single-atom F adsorbate on the Si termination of tetragonal WSi2(112) by rev-vdW-DF2 (remark: this method missed its lab check on binding energies) -> harmonic ΔG_ads at 200 °C, 10 Pa -4.64 eV, harmonic ΔG_ads at 300 °C, 10 Pa -4.43 eV, harmonic ΔG_ads at 400 °C, 10 Pa -4.22 eV
F atom adsorbed on the Al/Ni-terminated (110) surface of NiAl by RPBE//rev-vdW-DF2 (remark: the same calculation in rev-vdW-DF2 missed its lab check on binding energies) -> harmonic ΔG_ads at 200 °C, 10 Pa -3.47 eV, harmonic ΔG_ads at 300 °C, 10 Pa -3.27 eV, harmonic ΔG_ads at 400 °C, 10 Pa -3.08 eV
adsorbed H2O on Si-terminated C54-TiSi2(111) by optB88-vdW//rev-vdW-DF2 (remark: the same calculation in rev-vdW-DF2 missed its lab check on binding energies) -> harmonic ΔG_ads at 200 °C, 10 Pa 0.76 eV, harmonic ΔG_ads at 300 °C, 10 Pa 0.97 eV, harmonic ΔG_ads at 400 °C, 10 Pa 1.18 eV
MoOI3(ads) on Si-terminated MoSi2(112), tetragonal phase by optB88-vdW//rev-vdW-DF2 (remark: the same calculation in rev-vdW-DF2 missed its lab check on binding energies; some starts fell apart, so it may be short-lived) -> harmonic ΔG_ads at 200 °C, 10 Pa -2.39 eV, harmonic ΔG_ads at 300 °C, 10 Pa -2.07 eV, harmonic ΔG_ads at 400 °C, 10 Pa -1.76 eV
Ru(Me-amd)2(CO)2 adsorbed on Ru(10-11), Me-amd: N,N'-dimethylacetamidinate by r²SCAN+rVV10//rev-vdW-DF2 (remark: the same calculation in rev-vdW-DF2 missed its lab check on binding energies; some starts fell apart, so it may be short-lived) -> harmonic ΔG_ads at 200 °C, 10 Pa -4.17 eV, harmonic ΔG_ads at 300 °C, 10 Pa -3.74 eV, harmonic ΔG_ads at 400 °C, 10 Pa -3.32 eV
CH3CH2CH3/Mo(321) by r²SCAN+rVV10//rev-vdW-DF2 (remark: the same calculation in rev-vdW-DF2 missed its lab check on binding energies) -> harmonic ΔG_ads at 200 °C, 10 Pa 0.45 eV, harmonic ΔG_ads at 300 °C, 10 Pa 0.69 eV, harmonic ΔG_ads at 400 °C, 10 Pa 0.93 eV
Si2Cl6 adsorbed on Ni-terminated δ-Ni2Si(100) (axes b < a < c) by r²SCAN+rVV10//rev-vdW-DF2 (remark: the same calculation in rev-vdW-DF2 missed its lab check on binding energies) -> harmonic ΔG_ads at 200 °C, 10 Pa 0.01 eV, harmonic ΔG_ads at 300 °C, 10 Pa 0.28 eV, harmonic ΔG_ads at 400 °C, 10 Pa 0.55 eV
HN(CH3)2 adsorbed on Al-terminated γ-TiAl(110) by RPBE//rev-vdW-DF2 (remark: the same calculation in rev-vdW-DF2 missed its lab check on binding energies) -> harmonic ΔG_ads at 200 °C, 10 Pa 0.74 eV, harmonic ΔG_ads at 300 °C, 10 Pa 0.99 eV, harmonic ΔG_ads at 400 °C, 10 Pa 1.24 eV
iPr-dad adsorbed on Ni(111), iPr-dad: 1,4-diisopropyl-1,4-diazabutadiene by rev-vdW-DF2 (remark: this method missed its lab check on binding energies) -> harmonic ΔG_ads at 200 °C, 10 Pa -1.12 eV, harmonic ΔG_ads at 300 °C, 10 Pa -0.80 eV, harmonic ΔG_ads at 400 °C, 10 Pa -0.48 eV
N2H4 adsorbed on Ir(211) by RPBE//rev-vdW-DF2 (remark: the same calculation in rev-vdW-DF2 missed its lab check on binding energies) -> harmonic ΔG_ads at 200 °C, 10 Pa 0.07 eV, harmonic ΔG_ads at 300 °C, 10 Pa 0.32 eV, harmonic ΔG_ads at 400 °C, 10 Pa 0.58 eV
O2/CoSi2(110) with mixed Co/Si termination by RPBE//rev-vdW-DF2 (remark: the same calculation in rev-vdW-DF2 missed its lab check on binding energies) -> harmonic ΔG_ads at 200 °C, 10 Pa -1.21 eV, harmonic ΔG_ads at 300 °C, 10 Pa -0.97 eV, harmonic ΔG_ads at 400 °C, 10 Pa -0.73 eV
AlF3 adsorbed on Al-terminated Al3Ta(110) by RPBE//rev-vdW-DF2 (remark: the same calculation in rev-vdW-DF2 missed its lab check on binding energies) -> harmonic ΔG_ads at 200 °C, 10 Pa -0.54 eV, harmonic ΔG_ads at 300 °C, 10 Pa -0.28 eV, harmonic ΔG_ads at 400 °C, 10 Pa -0.03 eV